With HSE06-D3(BJ)//r²SCAN+rVV10, we obtain for the etch step (*O)3Si(CH3) + HF(g) + H2O(g) → (*O)3SiF + CH4(g) + H2O(g) (HF replacing CH3, with H2O as the proton's relay) on α-cristobalite SiO2 (101) slab, Si-CH3 coverage 4.9 nm⁻² (A_cell = 1.63 nm²) a theoretical E_gap (thin slab, incl. surface states, before reaction) of 7.36 eV, a highest occupied level of the slab relative to the vacuum level before reaction of -8.14 eV, a lowest unoccupied level of the slab relative to the vacuum level before reaction of -0.78 eV, a theoretical electronic band gap of the thin slab in the transition structure, with surface states included of 6.90 eV, a theoretical E_LUMO − E_HOMO of the reacted thin slab (surface states counted, any gas product removed) of 7.53 eV and a highest occupied energy level of the slab relative to vacuum after the reaction step and removal of any gaseous product of -8.31 eV.

Calculations on a nitrogen substitutional on oxygen in hexagonal La2O3 (spin state with total moment 1 μB for defect charge +6 and 0 μB for defect charge +5, metastable form of the defect at charge +5) with DFT (r2SCAN) (remark: it has rearranged away from the named sites; one charge is never the lowest (negative U); an unsure charge correction; one charge would lose its carrier to a band; one vibration describes it poorly; from an extrapolated curve; such values missed their lab check) yield a Huang-Rhys parameter for charge state +6, from the relaxed geometry of charge state +5 of 40.

With r²SCAN+rVV10, we obtain for a 3-atom Co cluster on bare AlN(10-10) (lowest form found, unreacted with the surface) (remark: this method missed its lab check; the reference is hcp Co, though this method puts fcc lower) a per-atom energy with the bulk metal as zero of 1.54 eV.

With r²SCAN+rVV10 on rev-vdW-DF2 geometries, we obtain for an ordered monolayer of the phosphonic acid C7H9O3P (R-PO(OH)2 → RPO3H* + ½ H2, R = benzyl) on pristine (111) facet of Al (surface density 3.63 molecules per nm², 1 in each cell) (remark: not checked against measurements; a thicker slab binds a little more weakly) an energy change per molecule on reaction of the gas with the uncoated surface (negative if energy is released) of -2.84 eV.

Calculations on an O atom (bonded to 2 Ga and 1 Zn; 3.29 Å from the defect) at an O vacancy (charge 0; the missing O was bonded to 1 In, 1 Ga and 2 Zn; nearest metals Ga at 1.6 Å, In at 1.6 Å, Zn at 2.7 Å, Zn at 2.9 Å and Ga at 3.1 Å) in amorphous In-Ga-Zn-O (In:Ga:Zn = 1:1:2) with LAK on r²SCAN geometries (remark: such values missed their lab check; a learned potential made the glass) yield an electric quadrupole coupling constant C_Q of the O-17 nucleus of 4.72 MHz.

Calculations on a cadmium substitutional on gallium paired with a tin substitutional on gallium in GaN (charge +1, spin 1/2, about Cs symmetry, nucleus: Sn with 4 N at 2.02 to 2.05 Å, part of the defect, 5.2 Å from the atom with the most spin) with DD-PBE0 on HSE06 geometries (remark: the isotropic part lacks core polarization) yield an isotropic component of the tin-119 hyperfine tensor of 35.8 MHz and a ¹¹⁹Sn dipolar hyperfine coupling T (A∥ = a_iso + 2T) of -3.89 MHz.

Calculations on In-substituted wurtzite GaN (8.33% cation-site substitution) ((0001)-oriented film at -2% epitaxial strain, biaxial, one Ga44In4N48 special quasirandom structure, uniform switching through the hexagonal layered (h-BN-type) phase) with DFT-LDA (remark: not checked against measurements) yield an activation barrier for ferroelectric switching of 666.0 meV per formula unit, a ΔE between final and initial polarization states, E_final − E_initial, with dopants kept on their original sites of 0.0 meV per formula unit and a spontaneous polarisation along c, taken as half the switched charge of 142.6 μC cm⁻².

Calculations on a silver substitutional on boron in NbB2 (P6/mmm) with DFT (r2SCAN) yield a Bader charge on Ag of -0.93 e, an Ag magnetic moment of 0 μ_B, a V_rel of 15.4 Å3, a minimum Ag-B distance of 2.04 Å and a minimum Ag-Nb distance of 2.62 Å.